[PBEsol + Landauer transport] Cu at the Σ7 (321)[-111] symmetric tilt grain boundary in fcc Rh, substituting for Rh, 3.7 solute atoms per nm² (remark: the same calculation in r2SCAN missed its lab check on pure metals' clean boundaries; may not be converged): specific resistance added to the clean boundary's = -0.050 fΩ m², specific resistance = 0.456 fΩ m², mean electron reflection probability = 51.1 %, Landauer conductance per area = 1.121 ×10¹⁵ S/m²
[LAK + Landauer transport] titanium at the symmetric [1-10] tilt boundary Σ3 (112) of fcc copper, dopant on Cu site, 6.39 dopant atoms/nm² (remark: the same calculation in r2SCAN missed its lab check on pure metals' clean boundaries; the solute changed the boundary's structure; may not be converged): specific resistance added to the clean boundary's = 0.445 fΩ m², specific resistance = 0.554 fΩ m², mean electron reflection probability = 38.4 %, Landauer conductance per area = 0.6933 ×10¹⁵ S/m²
[PBEsol + Landauer transport] silicon impurity at the Σ5 (210)[001] symmetric tilt boundary in fcc iridium, dopant on Ir site, 1.21 dopant atoms/nm² (remark: the same calculation in r2SCAN missed its lab check on pure metals' clean boundaries; may not be converged): specific resistance added to the clean boundary's = 0.107 fΩ m², specific resistance = 0.555 fΩ m², mean electron reflection probability = 53.4 %, Landauer conductance per area = 0.9622 ×10¹⁵ S/m²
[PBEsol + Landauer transport] Ag in place of Si at the (011) twin boundary in C54-phase TiSi2, solute loading 3.53 atoms nm⁻², a the shortest axis, c the longest (remark: the same calculation in r2SCAN missed its lab check on pure metals' clean boundaries; may not be converged): specific resistance added to the clean boundary's = 1.04 fΩ m², specific resistance = 1.82 fΩ m², mean electron reflection probability = 52.7 %, Landauer conductance per area = 0.2892 ×10¹⁵ S/m²
[PBEsol + Landauer transport] Cu substituting for Al at the (211) twin boundary in θ-CuAl2, areal solute density 2.71 atoms/nm² (remark: the same calculation in r2SCAN missed its lab check on pure metals' clean boundaries; may include another fault beside the boundary; may not be converged): specific resistance added to the clean boundary's = 0.181 fΩ m², specific resistance = 1.05 fΩ m², mean electron reflection probability = 50.8 %, Landauer conductance per area = 0.4853 ×10¹⁵ S/m²
[LAK + Landauer transport] interstitial H at the Σ3 (112)[1-10] symmetric tilt grain boundary in fluorite CoSi2, areal solute density 0.96 atoms/nm² (remark: the same calculation in r2SCAN missed its lab check on pure metals' clean boundaries; may not be converged): specific resistance added to the clean boundary's = -0.11 fΩ m², specific resistance = 1.69 fΩ m², mean electron reflection probability = 57.6 %, Landauer conductance per area = 0.3411 ×10¹⁵ S/m²
[r²SCAN + Landauer transport] Zn substituting for Al at the Σ5 (310)[001] symmetric tilt grain boundary in CsCl-type NiAl, 1.29 solute atoms per nm² (remark: this method missed its lab check on pure metals' clean boundaries; may not be converged): specific resistance added to the clean boundary's = -0.022 fΩ m², specific resistance = 0.553 fΩ m², mean electron reflection probability = 35.6 %, Landauer conductance per area = 0.6445 ×10¹⁵ S/m²
[PBEsol + Landauer transport] C guest atom in an interstitial hole of the asymmetric 22° (10 -9 -1 7)/(5 -11 6 7) grain boundary of A3 (hcp) Ru, MLIP stability rank 1/101 (rank 1 most stable), solute coverage 0.84 atoms/nm² (remark: the same calculation in r2SCAN missed its lab check on pure metals' clean boundaries; the solute changed the boundary's structure; may depend on the cell's size; may not be converged): specific resistance added to the clean boundary's = -0.025 fΩ m², specific resistance = 0.642 fΩ m², mean electron reflection probability (incident from the (10 -9 -1 7) grain) = 49.8 %, mean electron reflection probability (incident from the (5 -11 6 7) grain) = 51.0 %, Landauer conductance per area = 0.7842 ×10¹⁵ S/m²
[r²SCAN + Landauer transport] Mo substituting for Al at the Σ5 (210)[001] symmetric tilt grain boundary in L12 Al3Sc, 0.89 solute atoms per nm² (remark: this method missed its lab check on pure metals' clean boundaries; may not be converged): specific resistance added to the clean boundary's = 0.57 fΩ m², specific resistance = 2.11 fΩ m², mean electron reflection probability = 54.8 %, Landauer conductance per area = 0.2602 ×10¹⁵ S/m²
[LDA + Landauer transport] substitutional Co (Si site) at the (110) twin boundary of NiSi in the MnP structure, areal solute density 1.47 atoms/nm² (remark: the same calculation in r2SCAN missed its lab check on pure metals' clean boundaries; the functionals differ widely on the added resistance; what a magnetic solute adds depends strongly on the functional; may not be converged): specific resistance added to the clean boundary's = 0.28 fΩ m², specific resistance = 1.42 fΩ m², mean electron reflection probability = 46.8 %, Landauer conductance per area = 0.3300 ×10¹⁵ S/m²
[r²SCAN + Landauer transport] Co substituting for Al at the Σ3 (112)[1-10] symmetric tilt grain boundary in CsCl-type RuAl, 4.59 solute atoms per nm² (remark: this method missed its lab check on pure metals' clean boundaries; what a magnetic solute adds depends strongly on the functional; may not be converged): specific resistance added to the clean boundary's = 0.447 fΩ m², specific resistance = 1.10 fΩ m², mean electron reflection probability = 60.1 %, Landauer conductance per area = 0.5452 ×10¹⁵ S/m²
[PBEsol + Landauer transport] C11b MoSi2 (112)[1-10] symmetric tilt GB with Cu on Mo sites, areal solute density 2.44 atoms/nm² (remark: the same calculation in r2SCAN missed its lab check on pure metals' clean boundaries; the functionals differ widely on the added resistance; may not be converged; sensitive to the cell, as the crystal has few channels): specific resistance added to the clean boundary's = 3.2 fΩ m², specific resistance = 16.9 fΩ m², mean electron reflection probability = 71.0 %, Landauer conductance per area = 0.04192 ×10¹⁵ S/m²
[LAK + Landauer transport] H at the Σ13 (510)[001] symmetric tilt grain boundary in bcc Mo, interstitial, 1.32 solute atoms per nm² (remark: the same calculation in r2SCAN missed its lab check on pure metals' clean boundaries; may not be converged): specific resistance added to the clean boundary's = -0.041 fΩ m², specific resistance = 0.584 fΩ m², mean electron reflection probability = 41.0 %, Landauer conductance per area = 0.7025 ×10¹⁵ S/m²
[PBEsol + Landauer transport] Al-site Ir at a CsCl-type IrAl asymmetrical GB (Σ75, (3 -4 0)/(2 -11 10), 52.2°), most favorable arrangement found at an antisite density of 5.95 nm⁻² (remark: the same calculation in r2SCAN missed its lab check on pure metals' clean boundaries; includes any change in the boundary's own structure; may not be converged): specific resistance added to the clean boundary's = -0.66 fΩ m²